## trigonal HgZn3Se2Te2 (No. 156)
N12 results
volume: 27.0 Å³ per atom

## monoclinic BaSiSe3 (No. 12)
HSE06 results
calculated smallest direct gap: 3.345 eV

## tetragonal MgCo2B2 (No. 139)
PBEsol results
resistivity times mean free path, ρλ (in the basal plane): 16.02 10⁻¹⁶ Ω m²
resistivity times mean free path, ρλ (along c): 43.44 10⁻¹⁶ Ω m²
Poisson's ratio (Hill average): 0.256
longitudinal speed of sound in a polycrystal: 7.852 km/s
transverse speed of sound in a polycrystal: 4.494 km/s
elastic Debye temperature: 700.6 K

## MoIr5 (Cmmm), at 8 GPa
PBEsol results
remark: without LO-TO splitting
highest zone-center phonon frequency: 241 cm⁻¹

## monoclinic ordered V5In0.5Ga0.5 (No. 12), -1% biaxial strain in the (100) plane
PBEsol results
remark: without LO-TO splitting
highest zone-center phonon frequency: 335 cm⁻¹

## trigonal CsPbGaCl6 (No. 149), on the lattice of CsPbInCl6
DD-r2SCANH results
calculated smallest direct gap: 6.805 eV

## tetragonal Zr2Ti2BiSb (No. 107)
HSE12s results
calculated band gap: 0.00 eV

## rhombohedral ScInAl2N4 (No. 166)
PBEsol results
bulk modulus: 224 GPa

## hexagonal HfNbC2 (No. 187)
r2SCAN results
resistivity times mean free path, ρλ (in the basal plane): 25.66 10⁻¹⁶ Ω m²
resistivity times mean free path, ρλ (along c): 8.700 10⁻¹⁶ Ω m²

## Rh2Al3 (P-3m1)
PBEsol results
lowest optical phonon at the zone centre (negative if imaginary): 167.9 cm⁻¹

## tetragonal CaTiPt2Al (No. 119)
PBEsol results
density of states within about 0.2 eV of the Fermi level: 0.885 states/eV per atom
shear modulus (Hill average): 31.88 GPa
Young's modulus (Hill average): 87.78 GPa
elastic constant C11: 133.9 GPa
elastic constant C12: 104.1 GPa
elastic constant C13: 103.4 GPa

## InAlN2 (I-42d), -1% uniaxial strain along [001]
BEEF-vdW results
energy relative to the unstrained cell: 0.501 meV/atom
uniaxial stress, positive in tension: -1.164 GPa

## tetragonal ScNbMoGa (No. 99)
optB88-vdW results
calculated band gap: 0.00 eV

## monoclinic ZnCdGa4O8 (No. 12), +1.2% shear strain between [001] and [010]
PBEsol results
calculated band gap: 0.88 eV

## rhombohedral NaScCu2Cl6 (No. 148)
LDA results
remark: doubtful: it includes the strain energy of another functional's geometry
formation energy: -1.51 eV per atom

## tetragonal La4P3Se (No. 139)
SevenNet-0 (machine-learned potential) results
shear modulus (Hill average): 30.97 GPa
Young's modulus (Hill average): 80.93 GPa
elastic constant C11: 136.1 GPa
elastic constant C12: 35.13 GPa
elastic constant C13: 36.20 GPa
elastic constant C33: 140.4 GPa